DFT-PBEsol predicts that defective rutile TiO₂ with 2 Ti substituted by W and 1 additional Ti atom removed in a cell of 16 formula units (most stable configuration found, relaxed to zero stress, Fmm2, undistorted rutile axes a ≤ b, single-domain at 0 K, fixed strain) (remark: the same calculation in r2SCAN+rVV10 missed its lab check; functionals disagree on whether it's polar; seems to include a switch that may be irreversible; the cell is polar, so this may be a frozen ferroelectric's response; undoped rutile TiO2 comes out much too soft) has a permittivity between fields of ±1 MV/cm (along c) of 268, a polarization induced by 1 MV/cm (along c, in the stiffer sense) of 15.42 μC/cm², an energy density stored at 1 MV/cm (along c, in the stiffer sense) of 5.98 J/cm³, a polarization induced by 1 MV/cm (along c, in the softer sense) of 31.83 μC/cm² and an energy density stored at 1 MV/cm (along c, in the softer sense) of 6.08 J/cm³.
DFT-PBEsol gives perovskite-type SrTiO₃ in which barium replaces 2 of the strontium atoms and hafnium replaces 2 of the titanium atoms in 8 formula units (one SQS, stress-free, space group Cc, pseudocubic axes a ≤ b ≤ c, single domain at 0 K and fixed strain) (remark: the same calculation in r2SCAN+rVV10 missed its lab check; seems to include a switch that may be irreversible; the cell is polar, so this may be a frozen ferroelectric's response; omits the quantum motion that keeps real SrTiO3 non-polar) a permittivity between fields of ±1 MV/cm (along b) of 163, a polarization induced by 1 MV/cm (along b, in the stiffer sense) of 5.65 μC/cm², an energy density stored at 1 MV/cm (along b, in the stiffer sense) of 2.63 J/cm³, a polarization induced by 1 MV/cm (along b, in the softer sense) of 22.96 μC/cm² and an energy density stored at 1 MV/cm (along b, in the softer sense) of 7.50 J/cm³.
DFT (LDA) gives rock-salt MgO with 2 Y on Mg sites and 1 Mg vacancy in a 16-formula-unit supercell (lowest-energy configuration found, zero stress, space group C2, pseudocubic axes a ≤ b ≤ c, single-domain response at 0 K and constant strain) (remark: not checked against measurements; r2SCAN+rVV10 misses the rise in permittivity seen in real (Be,Mg)O films) a permittivity between fields of ±1 MV/cm (along c) of 13.5, a polarization induced by 1 MV/cm (along c, in the stiffer sense) of 1.11 μC/cm², an energy density stored at 1 MV/cm (along c, in the stiffer sense) of 0.55 J/cm³, a polarization induced by 1 MV/cm (along c, in the softer sense) of 1.11 μC/cm² and an energy density stored at 1 MV/cm (along c, in the softer sense) of 0.56 J/cm³.
DFT (LDA) gives Cd-substituted perovskite SrZrO₃ (1 Cd on Sr sites per 8 formula units) (zero-stress geometry, space group Pm, pseudocubic a ≤ b ≤ c, one domain, T = 0 K, clamped lattice) (remark: not checked against measurements; the cell is polar, so this may be a frozen ferroelectric's response) a permittivity between fields of ±1 MV/cm (along a) of 33.6, a polarization induced by 1 MV/cm (along a, in the stiffer sense) of 2.87 μC/cm², an energy density stored at 1 MV/cm (along a, in the stiffer sense) of 1.43 J/cm³, a polarization induced by 1 MV/cm (along a, in the softer sense) of 2.90 μC/cm² and an energy density stored at 1 MV/cm (along a, in the softer sense) of 1.46 J/cm³.
r2SCAN+rVV10 with PBEsol's Born charges and ε∞ predicts that (La, Sc) co-doped Ruddlesden-Popper Sr₅Ti₄O₁₃ (1 La on Sr sites and 1 Sc on Ti sites per 2 formula units) (minimum-energy arrangement found, unstressed, SG P1, Ruddlesden-Popper parent axes a ≤ b, single domain, T = 0 K, fixed strain) (remark: this method missed its lab check; the cell is polar, so this may be a frozen ferroelectric's response) has a permittivity between fields of ±1 MV/cm (along a) of 144, a polarization induced by 1 MV/cm (along a, in the stiffer sense) of 11.41 μC/cm², an energy density stored at 1 MV/cm (along a, in the stiffer sense) of 4.57 J/cm³, a polarization induced by 1 MV/cm (along a, in the softer sense) of 13.94 μC/cm² and an energy density stored at 1 MV/cm (along a, in the softer sense) of 4.31 J/cm³.
DFT (LDA) gives Sn-substituted perovskite SrZrO₃ (2 Sn on Zr sites per 8 formula units) (single-domain crystal at 0 K modeled by one zero-stress SQS, strain held fixed, space group P21/m, pseudocubic lattice constants a ≤ b ≤ c) (remark: not checked against measurements) a permittivity between fields of ±1 MV/cm (along a) of 29.5, a polarization induced by 1 MV/cm (along a) of 2.52 μC/cm² and an energy density stored at 1 MV/cm (along a) of 1.26 J/cm³.
DFT (LDA) gives perovskite SrHfO3 with 1 In for Hf and 1 F for O in 8 formula units (lowest arrangement found, stress-free, space group P1, pseudocubic axes a ≤ b ≤ c, single domain at 0 K and fixed strain) (remark: not checked against measurements) a permittivity between fields of ±1 MV/cm (along c) of 27.0, a polarization induced by 1 MV/cm (along c) of 2.30 μC/cm² and an energy density stored at 1 MV/cm (along c) of 1.15 J/cm³.
r2SCAN+rVV10 with PBEsol's Born charges and ε∞ predicts that C-substituted perovskite SrHfO₃ (1 C on Hf sites per 8 formula units) (zero-stress geometry, space group P1, pseudocubic a ≤ b ≤ c, one domain, T = 0 K, clamped lattice) (remark: not checked against measurements) has a permittivity between fields of ±1 MV/cm (along c) of 24.2, a polarization induced by 1 MV/cm (along c, in the stiffer sense) of 2.03 μC/cm², an energy density stored at 1 MV/cm (along c, in the stiffer sense) of 1.01 J/cm³, a polarization induced by 1 MV/cm (along c, in the softer sense) of 2.08 μC/cm² and an energy density stored at 1 MV/cm (along c, in the softer sense) of 1.05 J/cm³.